Computed values

crystal, system, method, remark, "C 1s binding energy shift referenced to gas-phase 1,1,1,5,5,5-hexafluoro-2,4-pentanedione (C bonded to 3 F and C), mean over 2 such atoms [eV]", "initial-state part of the C 1s shift (relative to C bonded to 3 F and C in gaseous Hhfac, a mean over 2 such atoms) [eV]", "final-state (screening) part of the C 1s shift (relative to C bonded to 3 F and C in gaseous Hhfac, a mean over 2 such atoms) [eV]"
fluorinated m-HfO2(-111) at a coverage of 18.3 F atoms nm⁻², "C atom (bonded to 3 F and C; one of 2 alike) of intact adsorbed hexafluoroacetylacetone (enol), coverage 0.76 per nm²", r²SCAN ΔSCF on r²SCAN+rVV10 geometries, "not checked against measurements; the surface is metastable, as it has a lower form; a bond of the surface opens", -0.26, 0.76, -1.02